DFT results

With BLYP, we obtain for Ir<sub>5</sub>Co (C2/m) (120° spiral spin structure) (remark: doubtful) an energy referenced to the solution from a parallel initial spin alignment of 52.43 meV per Co atom.

Calculations on CoPd<sub>2</sub> (Immm) (↑↑↓↓ spin order) with DFT-LDA (remark: doubtful) yield an energy referenced to the solution from a parallel initial spin alignment of 57.37 meV per Co atom.

Calculations on CoIrAl (F-43m) (UUD spin structure) with GGA-PBEsol (remark: doubtful) yield an energy referenced to the solution from a parallel initial spin alignment of 132.7 meV per Co atom.

With GGA-PBEsol, we obtain for Ir<sub>2</sub>CoPt (P4mm) (90° spiral spin structure) (remark: doubtful) an energy referenced to the solution from a parallel initial spin alignment of 60.74 meV per Co atom.

Calculations on Co2Pt (Cmcm) (spins up-down-up-down) with r²SCAN (remark: doubtful) yield an energy referenced to the solution from a parallel initial spin alignment of 390.1 meV per Co atom.

With HSE, we obtain for Rh<sub>4</sub>CoSi<sub>2</sub> (R-3m) (120° spiral spin structure) (remark: doubtful) an energy referenced to the solution from a parallel initial spin alignment of -48.74 meV per Co atom.

With r²SCAN, we obtain for Ca<sub>2</sub>Co<sub>3</sub>Cd (R-3m) (120° magnetically ordered state) (remark: doubtful) an energy referenced to the solution from a parallel initial spin alignment of 270.8 meV per Co atom.

Calculations on ZrCo<sub>4</sub>Cu (F-43m) (tetrahedral spin order) with r²SCAN (remark: doubtful) yield an energy referenced to the solution from a parallel initial spin alignment of 236.7 meV per Co atom.

With r²SCAN, we obtain for Ca<sub>3</sub>CoO (Pm-3m) (120° spiral spin structure) (remark: doubtful) an energy referenced to the solution from a parallel initial spin alignment of 50.18 meV per Co atom.

With DFT-LDA, we obtain for Mg<sub>2</sub>CoCu<sub>3</sub>O<sub>6</sub> (Pm) (UUD spin structure) (remark: doubtful) an energy referenced to the solution from a parallel initial spin alignment of -0.777 meV per Co atom.

With DFT-LDA, we obtain for RuIr<sub>2</sub>Co (Pmmm) (120° spiral spin structure) (remark: doubtful) an energy referenced to the solution from a parallel initial spin alignment of 10.91 meV per Co atom.

With r²SCAN, we obtain for PdCo<sub>3</sub> (P6<sub>3</sub>/mmc) (120° magnetically ordered state) (remark: doubtful) an energy referenced to the solution from a parallel initial spin alignment of 518.6 meV per Co atom.

Calculations on HfZr<sub>3</sub>Co<sub>4</sub>Pt<sub>4</sub>In<sub>4</sub> (P-43m) (↑↑↓↓ spin order) with HSE (remark: doubtful) yield an energy referenced to the solution from a parallel initial spin alignment of 0.584 meV per Co atom.

Calculations on Co<sub>4</sub>Si (I4/m) (UUD spin structure) with BEEF-vdW (remark: doubtful) yield an energy referenced to the solution from a parallel initial spin alignment of 69.29 meV per Co atom.

Calculations on BaCoSeSO8 (Cm) (spins up-up-down) with vdW-DF-cx+U (remark: doubtful) yield an energy referenced to the solution from a parallel initial spin alignment of 0.432 meV per Co atom.

Calculations on Na<sub>2</sub>CoF<sub>2</sub>Cl<sub>2</sub> (C2/m) (AFM ↑↓↑↓) with HSE (remark: doubtful) yield an energy referenced to the solution from a parallel initial spin alignment of -0.275 meV per Co atom.

Calculations on IrRhCoCu (P3m1) (↑↑↓↓ spin order) with r²SCAN (remark: doubtful) yield an energy referenced to the solution from a parallel initial spin alignment of 351.4 meV per Co atom.

With r²SCAN, we obtain for Ir<sub>3</sub>Co (Imm2) (UUD spin structure) (remark: doubtful) an energy referenced to the solution from a parallel initial spin alignment of 132.9 meV per Co atom.

Calculations on CoPd<sub>5</sub> (Cmmm) (120° spiral spin structure) with GGA-PBEsol (remark: doubtful) yield an energy referenced to the solution from a parallel initial spin alignment of 140.9 meV per Co atom.

Calculations on NbRhCo4 (F-43m) (spins up-up-down-down) with MS-PBEl (remark: doubtful) yield an energy referenced to the solution from a parallel initial spin alignment of 169.4 meV per Co atom.